According to r2SCANh, Ti<sub>4</sub>K<sub>7</sub>ON<sub>7</sub> (Pmc2<sub>1</sub>) has a formation energy of -1.09 eV/atom.
According to r2SCAN, intermetallic MnGa<sub>4</sub>Al (I4/mcm) has a formation energy of -0.04 eV/atom.
At the r2SCAN level, Ba<sub>2</sub>LaV<sub>2</sub>O<sub>7</sub> (barium lanthanum vanadium oxide) (I4/mmm) shows a formation energy of -3.11 eV/atom.
At the r2SCAN+rVV10 level, tricesium arsenide (Cs<sub>3</sub>As) (P6<sub>3</sub>cm) shows a formation energy of -0.47 eV/atom.
According to r2SCAN+rVV10, Bi<sub>6</sub>Hf<sub>9</sub>Te<sub>16</sub> (bismuth hafnium telluride) (P-1) has a formation energy of -0.74 eV/atom.
According to r2SCAN+rVV10, B<sub>2</sub>TeF<sub>6</sub> (P2<sub>1</sub>) has a formation energy of -2.64 eV/atom.
At the r2SCAN level, Sc<sub>2</sub>CaSiS<sub>2</sub> (Cmcm) shows a formation energy of -1.78 eV/atom.
At the r2SCAN level, Hf<sub>3</sub>SnO<sub>7</sub> (hafnium tin oxide) (Pca2<sub>1</sub>) shows a formation energy of -3.33 eV/atom.
At the r2SCAN+rVV10 level, TcAs2 (Im-3m) shows a formation energy of -0.18 eV/atom.
Experiment gives CuInSe2 (I-42d) a formation enthalpy of -200 kJ/mol. At the r2SCAN+rVV10 level, copper indium selenide (CuInSe<sub>2</sub>) (P2/m) shows a formation energy of -0.48 eV/atom.
According to r2SCAN, CsKNaBP2 (P4/nmm) has a formation energy of -0.52 eV/atom.
According to r2SCANh, Ca<sub>11</sub>BaSi<sub>4</sub>Se<sub>10</sub> (P2<sub>1</sub>/m) has a formation energy of -1.89 eV/atom.
At the r2SCAN level, intermetallic TaAu<sub>4</sub>Al (Cmmm) shows a formation energy of -0.14 eV/atom.
At the r2SCAN level, RbSc<sub>2</sub>Hf<sub>2</sub>N<sub>5</sub> (rubidium scandium hafnium nitride) (R-3m) shows a formation energy of -1.80 eV/atom.
According to r2SCAN, CdCu<sub>15</sub>LaSr<sub>39</sub>O<sub>64</sub> (C2) has a formation energy of -2.29 eV/atom.
Experimentally, SiO2 (low quartz (α-quartz), P3121) has a formation enthalpy of -910.9 kJ/mol (298 K). According to r2SCAN, silicon(IV) oxide (SiO<sub>2</sub>) (P-62c) has a formation energy of -2.98 eV/atom.
At the r2SCAN level, Au2In2Sn (P63/mmc) shows a formation energy of -0.23 eV/atom.
At the r2SCAN level, Zn<sub>2</sub>AsI (I-42d) shows a formation energy of -0.41 eV/atom.
According to r2SCAN+U+rVV10, In<sub>2</sub>Ti<sub>5</sub>O<sub>11</sub> (indium titanium oxide) (P2<sub>1</sub>/m) has a formation energy of -2.82 eV/atom.
At the HSE06 level, cubic lutetium digermanate shows a formation energy of -2.68 eV/atom.
According to r2SCAN, WZr<sub>15</sub>O<sub>9</sub>N<sub>16</sub> (R3) has a formation energy of -2.31 eV/atom.
According to HSE06, NaReO<sub>3</sub> (sodium rhenium oxide) (P2<sub>1</sub>/m) has a formation energy of -1.62 eV/atom.
According to r2SCAN+rVV10, Nd<sub>4</sub>TeSe<sub>5</sub> (P2<sub>1</sub>/m) has a formation energy of -2.14 eV/atom.
At the r2SCANh level, Ca6Cu6BiSbP4 (Amm2) shows a formation energy of -0.90 eV/atom.